amorphous Sb22Ge21As19Se38 by r2SCAN with HSE06's shift (remark: a learned potential made the glass; this method failed a lab check: Tauc gap, between like materials) => computed Tauc gap 0.887 eV
melt-quenched amorphous Al13.9Hf11.8Ta4.9Ti4.2O65.2 by r2SCAN with HSE06's shift (remark: a learned potential made the glass) => computed Tauc gap 4.34 eV, refractive index at 633 nm 1.993
amorphous Ge29Si19Te52 by r2SCAN with HSE06's shift (remark: a learned potential made the glass; this method failed a lab check: Tauc gap, between like materials) => computed Tauc gap 0.602 eV
amorphous Si49B21La15Ti15 oxide by r2SCAN with HSE06's shift (remark: a learned potential made the glass) => computed Tauc gap 4.65 eV, refractive index at 633 nm 1.698
melt-quenched amorphous AsSbSe (atomic ratio As:Sb:Se = 26:40:34) by r2SCAN with HSE06's shift (remark: a learned potential made the glass; this method failed a lab check: Tauc gap, between like materials) => computed Tauc gap 0.728 eV
melt-quenched amorphous Y18.8Hf12Al6.8O62.4 by r2SCAN with HSE06's shift (remark: a learned potential made the glass) => computed Tauc gap 5.49 eV, refractive index at 633 nm 1.963
melt-quenched amorphous Zr20.5Al15.4O64.1 by r2SCAN with HSE06's shift (remark: a learned potential made the glass) => computed Tauc gap 5.37 eV, refractive index at 633 nm 2.006
melt-quenched amorphous Al25.1Si12.4O62.5 by r2SCAN with HSE06's shift (remark: a learned potential made the glass) => computed Tauc gap 5.97 eV, refractive index at 633 nm 1.606
amorphous Si75Y13Sr12 oxide by r2SCAN with HSE06's shift (remark: a learned potential made the glass) => computed Tauc gap 6.67 eV, refractive index at 633 nm 1.575
melt-quenched amorphous Zr10.7Bi7.8Pb7Te11.5O63 by r2SCAN with HSE06's shift (remark: a learned potential made the glass) => computed Tauc gap 3.61 eV, refractive index at 633 nm 2.224
melt-quenched amorphous Zr–Hf–O–N (24.3 at.% Zr, 10.9 at.% Hf, 53.1 at.% O and 11.7 at.% N) by r2SCAN with HSE06's shift (remark: a learned potential made the glass) => computed Tauc gap 3.68 eV, refractive index at 633 nm 2.326
amorphous Zr oxynitride with 8% N by r2SCAN with HSE06's shift (remark: a learned potential made the glass) => computed Tauc gap 4.03 eV, refractive index at 633 nm 2.247